Simulation summary

KTbGeS4 (No. 4) by r2SCAN+rVV10 and r2SCAN => largest shear thickness coupling k2 1.1 %, largest clamped film e31f 0.18 C/m², largest harvesting figure 0.39 GPa
ZnIn2SeS3 (No. 1) by r2SCAN+rVV10 and r2SCAN => largest shear thickness coupling k2 3.3 %, largest clamped film e31f 0.33 C/m², largest harvesting figure 1.2 GPa
Mg2ZnCrN4 (I-42m) by DFT (r2SCAN) => largest shear thickness coupling k2 3.2 %, largest clamped film e31f 0.61 C/m², largest harvesting figure 3.0 GPa
BaSi6N8 (Imm2) by DFT (r2SCAN) => largest shear thickness coupling k2 1.5 %, largest clamped film e31f 0.56 C/m², largest harvesting figure 3.4 GPa
KBi2CuS4 (No. 36) by DFT (r2SCAN) => largest shear thickness coupling k2 4.2 %, largest clamped film e31f 0.91 C/m², largest harvesting figure 2.6 GPa
WMoSeS3 (P-6m2) by r2SCAN+rVV10 and r2SCAN => largest shear thickness coupling k2 0.1 %, largest clamped film e31f 0.11 C/m², largest harvesting figure 0.09 GPa
Cd5OS4 (I-4m2) by DFT (r2SCAN) => largest shear thickness coupling k2 8.7 %, largest clamped film e31f 0.52 C/m², largest harvesting figure 3.0 GPa
HgAsP (No. 160) by r2SCAN+rVV10 and r2SCAN => largest shear thickness coupling k2 0.2 %, largest clamped film e31f 0.12 C/m², largest harvesting figure 0.1 GPa
La4NS3Cl3 (No. 186) by DFT (r2SCAN) => largest shear thickness coupling k2 0.9 %, largest clamped film e31f 0.28 C/m², largest harvesting figure 0.56 GPa
Ba2Ca2BiSbSe (No. 107) by r2SCAN+rVV10 and r2SCAN => largest shear thickness coupling k2 0.0 %, largest clamped film e31f 0.03 C/m², largest harvesting figure 0.01 GPa
La3CuSiSe7 (No. 173) by r2SCAN+rVV10 and r2SCAN => largest shear thickness coupling k2 3.7 %, largest clamped film e31f 0.61 C/m², largest harvesting figure 2.7 GPa
Ag2HgSiS4 (Pmn21) by DFT (r2SCAN) => largest shear thickness coupling k2 8.0 %, largest clamped film e31f 0.66 C/m², largest harvesting figure 3.7 GPa